DFT results

Zn$_3$AlSb$_3$ (P2/m)
functional: r2SCAN+rVV10
calculated bandgap energy: 0.00 eV

Ti$_2$MoCr (R$\bar{3}$m)
functional: DFT (r2SCAN)
ΔH$_f$: -0.03 eV atom⁻¹

CeY$_2$Fe$_9$(0001) surface (R$\bar{3}$m)
functional: DFT (r2SCAN)
surface energy γ: 1.59 J/m2

calcium carbonate (CaCO$_3$) (R3m)
functional: DFT (r2SCAN)
net spin moment: 0.00 μB per atom

Tc$_3$Rh (P6$_3$/mmc)
functional: RPA, on the same equation
energy released on reaction with solid S (RPA): 0.93 eV per S atom

K2Ba2Fe3Ru5As4P4 (Cmm2)
functional: DFT (PBEsol)
cell volume per atom: 19.4 Å³ per atom

MnIr$_2$O$_5$ (Cc)
functional: r2SCAN+U
calculated bandgap energy: 0.00 eV

CaCo$_3$Cu$_5$ (P6/mmm)
functional: DFT (r2SCAN)
volumetric mass density: 7.09 g cm⁻³
E$_{hull}$ (compound itself excluded from the hull): 187 meV/atom
cohesive energy: 3.86 eV atom⁻¹
DOS at E$_F$: 0.50 per eV per atom

CuMnS$_4$ (P2$_1$/c)
functional: DFT (r2SCAN)
net spin moment: 0.69 μB per atom

La$_2$Fe$_2$GaGe$_3$ (P1), u: 5.4, j: 0.68, double counting: fixed, bands: r2scan, kelvin: 500
functional: r2SCAN+DMFT at 500 K with U = 5.4 eV, J = 0.68 eV and a fixed double counting, paramagnetic
DMFT gap in the paramagnetic phase: 0.0 eV
largest PM-state long-lived site magnetic moment along one axis calculated with DMFT: 0.76 μB
largest unscreened (instantaneous) local moment along one axis within DMFT: 1.92 μB

ScW$_2$Ge (P$\bar{1}$)
functional: DFT (r2SCAN)
ΔH$_f$: -0.37 eV atom⁻¹

SrO2 (R-3)
functional: DD-RSH-CAM with spin-orbit coupling
calculated E$_g$^dir − E$_g$ (DD-RSH-CAM): 0.02 eV

Ti2O (P42/mnm)
functional: DFT (r2SCAN)
net spin moment: 0.00 μB per atom

HoMnPS (P-1)
functional: r2SCAN+rVV10
volumetric mass density: 5.85 g cm⁻³
E$_{hull}$ (compound itself excluded from the hull): 76 meV/atom
DOS at E$_F$: 0.12 per eV per atom

Sc2GaN3 (Cmc21)
functional: DFT (r2SCAN)
net spin moment: 0.00 μB per atom

NiBe$_3$ (Pm$\bar{3}$m)
functional: DFT (r2SCAN)
net spin moment: 0.00 μB per atom

YWO$_4$ (Cmmm)
functional: r2SCAN+U
remark: with a gain too small to trust
deviation from collinearity of the nearest mutually rotated spins in the spin spiral: 33 degrees

Ni3SnTe4 (P63/mmc)
functional: r2SCAN+rVV10
cell volume per atom: 21.4 Å³ per atom

Mn$_3$ScO$_6$ (P1)
functional: DFT (r2SCAN)
volumetric mass density: 4.85 g cm⁻³
E$_{hull}$ (compound itself excluded from the hull): 113 meV/atom
cohesive energy: 5.48 eV atom⁻¹

MoN (P63/mmc)
functional: DFT (r2SCAN)
volumetric mass density: 9.14 g cm⁻³
cohesive energy: 5.71 eV atom⁻¹
DOS at E$_F$: 0.344 per eV per atom
experimental value: MoN (hexagonal): density 9.18 g/cm³ (theoretical (full) density)

VFe(001) surface (I4/mcm)
functional: DFT (PBEsol)
surface energy γ: 2.58 J/m2

Ba$_2$Mg$_3$ZnP$_4$ (P$\bar{3}$m1)
functional: LAK
net spin moment: 0.00 μB per atom

Y3CuTe5 (Cm)
functional: DFT (r2SCAN)
cell volume per atom: 32.9 Å³ per atom

rock salt lead(II) selenide(100) surface (Fm$\bar{3}$m)
functional: r2SCAN+rVV10
ionization potential (IP): 4.59 eV